Simulation summary

Calculations on Bi5 La6 Sn1 (C2/m) with r²SCAN+rVV10 yield a worst-axis ρ_0λ of 38.3 ×10⁻¹⁶ Ω m².
Calculations on Au2 Ca1 Sr1 Zn2 (P-3m1) with DFT-r2SCAN yield a worst-axis ρ_0λ of 32.3 ×10⁻¹⁶ Ω m².
With DFT-r2SCAN, we obtain for BaLa2VN4 (Cmcm) a worst-axis ρ_0λ of 41.2 ×10⁻¹⁶ Ω m² and a transport spin polarization of 15 %.
Calculations on Ba1 P3 Pd3 Sr1 (Immm) with DFT-r2SCAN yield a worst-axis ρ_0λ of 70.2 ×10⁻¹⁶ Ω m².
Calculations on Hf1 Sc1 Zn2 (P4/mmm) with DFT-r2SCAN yield a worst-axis ρ_0λ of 17.4 ×10⁻¹⁶ Ω m².
Calculations on Ca2 Ga1 Pd4 Sn3 (P-4m2) with DFT-r2SCAN yield a worst-axis ρ_0λ of 21.9 ×10⁻¹⁶ Ω m².
With r²SCAN+rVV10, we obtain for Sb1 Sc2 Te1 (P4/mmm) a worst-axis ρ_0λ of 17.8 ×10⁻¹⁶ Ω m².
With DFT-r2SCAN, we obtain for Cr2Pt9Ga (P4/mmm) a worst-axis ρ_0λ of 15.9 ×10⁻¹⁶ Ω m² and a transport spin polarization of 4 %.
Calculations on Nb2CoB2 (P4/mbm) with DFT-r2SCAN yield a worst-axis ρ_0λ of 20.8 ×10⁻¹⁶ Ω m² and a transport spin polarization of 3 %.
Calculations on Ba2Pt3AgIn4 (P-4m2) with DFT-r2SCAN yield a worst-axis ρ_0λ of 33.9 ×10⁻¹⁶ Ω m².
Calculations on Fe1 Mo1 Ta6 (I4/mmm) with DFT-r2SCAN yield a worst-axis ρ_0λ of 18.3 ×10⁻¹⁶ Ω m².
With DFT-r2SCAN, we obtain for Co2 Pt1 Si2 (P4/mbm) a worst-axis ρ_0λ of 22.6 ×10⁻¹⁶ Ω m².
With DFT-r2SCAN, we obtain for Ba1 La1 Zn4 (Imm2) a worst-axis ρ_0λ of 23.4 ×10⁻¹⁶ Ω m².
With DFT-r2SCAN, we obtain for Fe5 Mn1 (Cmmm) a worst-axis ρ_0λ of 11.2 ×10⁻¹⁶ Ω m² and a transport spin polarization of 43 %.
With DFT-r2SCAN, we obtain for Mg2 Mn1 Pd6 (P4_2/mnm) a worst-axis ρ_0λ of 18.5 ×10⁻¹⁶ Ω m² and a transport spin polarization of 2 %.
Calculations on Fe3 Hf5 (P4/mmm) with DFT-r2SCAN yield a worst-axis ρ_0λ of 29.3 ×10⁻¹⁶ Ω m² and a transport spin polarization of 62 %.